First-principles data

| crystal | space group | case | method | remark | electron effective mass m* [m_e] |
|---|---|---|---|---|---|
| titanium orthosilicate (TiSiO4) | Pmn21 | - | PBE | - | 1.17 |
| copper aluminum indium oxide (Cu3AlIn2O6) | C2/m | - | r2SCAN | - | 0.54 |
| PbGeBi2Te5 | P1 | - | PBEsol | doubtful | 0.18 |
| MgSn2GeO4 | Pm | atomically thin sheet, number of layers: 1 | LDA | - | 0.55 |